Calculated properties

Formula  System  Method  Remark  Result
non-crystalline In–Ga–Zn oxide with [In]:[Ga]:[Zn] = 2:3:1  Ga atom (bonded to 5 O; to 4 O without the defect; 2.74 Å from the defect) at an O vacancy with one H 6.0 Å away (charge -1; as H on metal; the missing O was bonded to 1 In and 2 Ga; the metals nearest to the vacant site are In at 2.0 Å, Zn at 2.3 Å, Ga at 2.5 Å, Ga at 3.0 Å and In at 3.1 Å)  r2SCAN  such values missed their lab check; a learned potential made the glass; it may ionize in a larger cell; metals trap two of the electrons, and in HSE06 such forms are almost never as stable as charge +1  ⁷¹Ga quadrupole coupling C_Q (eQV_zz/h) 7.3 MHz; η_Q 0.70
non-crystalline In–Ga–Zn oxide with [In]:[Ga]:[Zn] = 3:1:1  Ga atom (neighbours O at 1.80, 1.80, 1.84 and 1.88 Å; nearest metal Ga at 2.92 Å; 2.58 Å from the defect) at interstitial H (charge +1; as a hydroxyl; nearest metals In at 2.5 Å, Ga at 2.6 Å, Zn at 2.6 Å, In at 2.6 Å and In at 2.7 Å)  r2SCAN  such values missed their lab check; a learned potential made the glass  ⁷¹Ga quadrupole coupling C_Q (eQV_zz/h) -26.6 MHz; η_Q 0.66
non-crystalline In–Ga–Zn oxide with [In]:[Ga]:[Zn] = 3:2:1  Ga atom (neighbours O at 1.87, 1.93, 1.94 and 1.95 Å; H at 1.78 Å; nearest metal Ga at 3.02 Å; 1.78 Å from the defect) at an O vacancy holding two H (charge 0; as two H on metals; the missing O was bonded to 2 In, 1 Ga and 1 Zn; nearest metals Zn at 1.7 Å, Ga at 2.0 Å, In at 2.8 Å, In at 2.8 Å and In at 3.2 Å)  HSE06 on r²SCAN geometries  such values missed their lab check; a learned potential made the glass; includes a lasting rearrangement of the glass  ⁷¹Ga quadrupole coupling C_Q (eQV_zz/h) 20.5 MHz; η_Q 0.38
gallium zinc oxide (amorphous, 2 Ga per 1 Zn)  Ga atom (bonded to 4 O; 3.68 Å from the defect) at an O vacancy holding one H (charge +1; as H on metal; the missing O was bonded to 2 Ga and 1 Zn; nearest metals Ga at 1.7 Å, Zn at 3.0 Å, Ga at 3.0 Å, Ga at 3.2 Å and Ga at 3.5 Å)  r2SCAN  such values missed their lab check; a learned potential made the glass; includes a lasting rearrangement of the glass  ⁷¹Ga quadrupole coupling C_Q (eQV_zz/h) -15.5 MHz; η_Q 0.42
amorphous Ga-Zn oxide (Ga:Zn = 5:1)  Ga atom (neighbours O at 1.87, 1.88, 1.89 and 2.09 Å; H at 1.63 Å; nearest metal Ga at 2.65 Å; 1.63 Å from the defect) at an O vacancy holding one H (charge -1; as H on metal; the missing O was bonded to 2 Ga and 2 Zn; nearest metals Zn at 1.6 Å, Ga at 1.8 Å, Ga at 2.1 Å, Zn at 2.2 Å and Ga at 3.2 Å)  HSE06 on r²SCAN geometries  such values missed their lab check; a learned potential made the glass; metals trap two of the electrons  ⁷¹Ga quadrupole coupling C_Q (eQV_zz/h) -12.2 MHz; η_Q 0.56
amorphous In-Ga oxide (In:Ga = 2:1)  Ga atom (bonded to 4 O at 1.83 to 1.89 Å) (the lower in coupling of 2 such), defect-free, quenched sample 3  LAK on r²SCAN geometries  such values missed their lab check; a learned potential made the glass  ⁷¹Ga quadrupole coupling C_Q (eQV_zz/h) -16.2 MHz
a-InGaZnO4 (cooling rate 3 K/ps)  Ga atom (bonded to 4 O; 3.96 Å from the defect) at interstitial H (charge +1; as a hydroxyl; nearest metals Ga at 2.4 Å, Zn at 2.5 Å, In at 2.6 Å, In at 3.1 Å and Zn at 3.1 Å)  LAK on r²SCAN geometries  such values missed their lab check; a learned potential made the glass  ⁷¹Ga quadrupole coupling C_Q (eQV_zz/h) 19.9 MHz
amorphous In-Ga oxide (In:Ga = 1:2)  Ga atom (bonded to 5 O at 1.88 to 2.04 Å), defect-free, quenched sample 8  LAK on r²SCAN geometries  such values missed their lab check; a learned potential made the glass  ⁷¹Ga quadrupole coupling C_Q (eQV_zz/h) -26.5 MHz
amorphous In-Ga-Zn oxide (In:Ga:Zn = 1:4:1)  Ga atom (bonded to 4 O; 3.93 Å from the defect) at an O vacancy holding two H (charge 0; as two H on metals; the missing O was bonded to 3 Ga and 1 Zn; nearest metals Ga at 1.7 Å, Ga at 2.0 Å, Ga at 2.4 Å, Zn at 2.7 Å and Ga at 3.5 Å)  r2SCAN  such values missed their lab check; a learned potential made the glass  ⁷¹Ga quadrupole coupling C_Q (eQV_zz/h) -13.9 MHz; η_Q 0.55
indium gallium oxide (amorphous, 1 In per 5 Ga)  Ga atom (bonded to 5 O; 3.62 Å from the defect) at an O vacancy (charge +2; the missing O was bonded to 3 Ga; nearest metals Ga at 1.6 Å, Ga at 2.0 Å, Ga at 2.1 Å, In at 2.9 Å and Ga at 3.6 Å)  LAK on r²SCAN geometries  such values missed their lab check; a learned potential made the glass  ⁷¹Ga quadrupole coupling C_Q (eQV_zz/h) -18.6 MHz
amorphous Ga2O3  Ga atom (bonded to 4 O; 2.53 Å from the defect) at interstitial H (charge -1; as a hydroxyl; nearest metals Ga at 2.5 Å, Ga at 2.5 Å, Ga at 2.7 Å, Ga at 3.2 Å and Ga at 3.2 Å)  LAK on r²SCAN geometries  such values missed their lab check; a learned potential made the glass; metals trap two of the electrons; the sign means little, as η is near 1  ⁷¹Ga quadrupole coupling C_Q (eQV_zz/h) 18.3 MHz
gallium zinc oxide (amorphous, 1 Ga per 1 Zn)  Ga atom (bonded to 4 O; 3.88 Å from the defect) at an O vacancy holding two H (charge 0; as two H on metals; the missing O was bonded to 2 Ga and 1 Zn; nearest metals Ga at 1.7 Å, Ga at 2.0 Å, Zn at 2.4 Å, Zn at 3.0 Å and Zn at 3.3 Å)  HSE06 on r²SCAN geometries  such values missed their lab check; a learned potential made the glass  ⁷¹Ga quadrupole coupling C_Q (eQV_zz/h) 14.9 MHz
non-crystalline In–Ga–Zn oxide with [In]:[Ga]:[Zn] = 1:3:6  Ga atom (bonded to 4 O at 1.81 to 1.91 Å), pristine structure from quench run 5  r²SCAN with semicore states  such values missed their lab check; a learned potential made the glass; the sign means little, as η is near 1  ⁷¹Ga quadrupole coupling C_Q (eQV_zz/h) -19.4 MHz
amorphous In-Ga oxide (In:Ga = 1:1)  Ga atom (bonded to 4 O; 3.76 Å from the defect) at interstitial H (charge +1; as a hydroxyl; nearest metals Ga at 2.4 Å, Ga at 2.4 Å, In at 2.8 Å, In at 2.9 Å and Ga at 3.0 Å)  r2SCAN  such values missed their lab check; a learned potential made the glass; includes a lasting rearrangement of the glass  ⁷¹Ga quadrupole coupling C_Q (eQV_zz/h) 17.8 MHz; η_Q 0.39
amorphous In-Ga-Zn oxide (In:Ga:Zn = 1:2:1)  Ga atom (bonded to 4 O; 2.69 Å from the defect) at an O vacancy (charge +2; the missing O was bonded to 2 Ga and 1 Zn; nearest metals Ga at 2.5 Å, Zn at 2.7 Å, Ga at 2.7 Å, Ga at 2.9 Å and Ga at 3.1 Å)  r2SCAN  such values missed their lab check; a learned potential made the glass  ⁷¹Ga quadrupole coupling C_Q (eQV_zz/h) 27.8 MHz; η_Q 0.26